Simulation summary

crystal	space group	system	method	remark	result
ZrSe2	P-3m1	-1% uniaxial strain along [1-100]	GFN1-xTB (tight binding)	doubtful: it relaxed to a cell whose proportions differ from the given one's by over 8%	strain energy Es 0.548 meV/atom; uniaxial tensile stress (negative in compression) -0.729 GPa
half-Heusler DyPtBi	-	(001)-plane biaxial strain: +3.6%	MACE-MPA-0 (machine-learned potential)	-	strain energy Es 29.97 meV/atom; mean in-plane stress σ∥ (positive = tensile) 4.875 GPa
ordered SrHf0.5Ti0.5O3	I4/m	(001)-plane biaxial strain: -1%	SevenNet-l3i5+D3(BJ) (machine-learned potential)	-	strain energy Es 2.405 meV/atom; mean in-plane stress σ∥ (positive = tensile) -2.999 GPa
Tl8C4Te2SeS	R3m	+2% biaxial strain in the (11-20) plane, other dimensions held	PET-OMat-S+D3(BJ) (machine-learned potential)	-	strain energy Es 7.173 meV/atom; mean in-plane stress σ∥ (positive = tensile) 2.145 GPa
beta-trisilicon tetranitride	-	uniaxial strain ∥ [0001]: +2.25%, transverse dimensions constant	non-SCC DFTB (tight binding)	-	strain energy Es 9.957 meV/atom; uniaxial tensile stress (negative in compression) 13.16 GPa
zinc-blende GaN	F-43m	+1.5% uniaxial strain along [111], other dimensions held	GGA-PBEsol	-	strain energy Es 2.996 meV/atom; uniaxial tensile stress (negative in compression) 5.743 GPa
cubic perovskite caesium cadmium fluoride	Pm-3m	+1.2% [001] uniaxial strain	CHGNet 0.3.0+D3(BJ) (machine-learned potential)	-	strain energy Es 0.524 meV/atom; uniaxial tensile stress (negative in compression) 0.759 GPa
Si2GeO6	C2	+3.6% biaxial strain in the (001) plane, other dimensions held	rigid-ion Morse (force field)	-	strain energy Es 7.723 meV/atom; mean in-plane stress σ∥ (positive = tensile) 2.379 GPa
TiBi2AlO6	R3	+0.75% shear strain between [11-20] and [0001]	PET-OMat-S (machine-learned potential)	-	strain energy Es 0.101 meV/atom; shear stress σs 0.346 GPa
ordered In0.25Ga0.25Al0.5P	Pm	+2.25% shear, axes [001] and [100]	GGA-PBE	-	strain energy Es 1.216 meV/atom; shear stress σs 0.796 GPa
TiF2Br2	Cmmm	-1% biaxial strain in the (010) plane	PBE+D3(BJ)	-	strain energy Es 3.101 meV/atom; mean in-plane stress σ∥ (positive = tensile) -1.616 GPa
CsBi	P21/c	+4.5% shear, axes [001] and [010]	GGA-PBE	-	strain energy Es 1.619 meV/atom; shear stress σs 0.224 GPa
TaVCo4	F-43m	-3.6% uniaxial strain along [001], other dimensions held	GGA-PBEsol	doubtful	strain energy Es 20.52 meV/atom
HfV2TiSi8	Cm	+1% biaxial strain in the (001) plane	MACE-MPA-0 (machine-learned potential)	-	strain energy Es 1.874 meV/atom; mean in-plane stress σ∥ (positive = tensile) 2.075 GPa
TiF2Cl2	Cmmm	(010)-plane biaxial strain: +0.5%	r2SCAN+D3(BJ)	-	strain energy Es 0.390 meV/atom; mean in-plane stress σ∥ (positive = tensile) 0.846 GPa
ordered W0.5Mo0.5SSe	Pm	+3% biaxial (001) strain at constant perpendicular cell length	rev-vdW-DF2	-	strain energy Es 24.91 meV/atom; mean in-plane stress σ∥ (positive = tensile) 6.672 GPa
RuCoPtSi6	Imm2	+1% biaxial strain in the (100) plane, other dimensions held	CHGNet 0.3.0 (machine-learned potential)	doubtful: it relaxed to a cell whose proportions differ from the given one's by over 8%	strain energy Es 3.393 meV/atom; mean in-plane stress σ∥ (positive = tensile) 3.635 GPa
Pb2ZrSnO6	Amm2	-3% biaxial strain in the (100) plane	MACE-MPA-0 (machine-learned potential)	-	strain energy Es 21.50 meV/atom; mean in-plane stress σ∥ (positive = tensile) -8.426 GPa
rhombohedral barium metatitanate	-	+1.6% biaxial (0001) strain at constant perpendicular cell length	GGA-PBE	-	strain energy Es 5.409 meV/atom; mean in-plane stress σ∥ (positive = tensile) 4.042 GPa
ordered Si0.5Ge0.5	Imm2	-0.8% [100] uniaxial strain	PET-MAD-S 1.6 (machine-learned potential)	-	strain energy Es 0.539 meV/atom; uniaxial tensile stress (negative in compression) -1.019 GPa
Mg2CdO3	C2/m	(100)-plane biaxial strain: -1.5%	PET-OMAD-S (machine-learned potential)	-	strain energy Es 4.208 meV/atom; mean in-plane stress σ∥ (positive = tensile) -4.360 GPa
wurtzite AlN	P63mc	+1.2% biaxial strain in the (0001) plane	PBE+D4	-	strain energy Es 4.044 meV/atom; mean in-plane stress σ∥ (positive = tensile) 5.294 GPa
WMoSTe3	P3m1	-2% uniaxial strain along [11-20]	rev-vdW-DF2	-	strain energy Es 4.629 meV/atom; uniaxial tensile stress (negative in compression) -3.182 GPa
SnSSe	P2/m	+2% [001] uniaxial strain	PBE+D3(BJ)	-	strain energy Es 2.903 meV/atom; uniaxial tensile stress (negative in compression) 1.918 GPa